Computed values

Calculations on ordered Al₀.₂₅Sc₀.₂₅In₀.₅N (#139) (at 8 GPa) with TASK yield a computed direct band gap of 3.095 eV.
Calculations on Cd₃S₂Se (#44) with HISS yield an average volume per atom of 26 Å3/atom.
Calculations on Tl₂H₂I₃Br (#42) (+1% biaxial strain in the (001) plane) with HSE yield an a-axis lattice constant of 8.672 angstrom, a b lattice parameter of 11.41 angstrom, a c of 11.26 angstrom, a ρ of 5.194 g cm⁻³, an average nearest-neighbor distance of 2.255 angstrom and a minimum first-shell distance around H of 1.522 angstrom.
Calculations on Ti₂CSi MAX phase (+1.5% biaxial strain in the (0001) plane, other dimensions held) with GGA-PBEsol yield a wavenumber of the lowest-lying optical phonon at the Brillouin zone centre (negative if imaginary) of 117.3 cm^-1.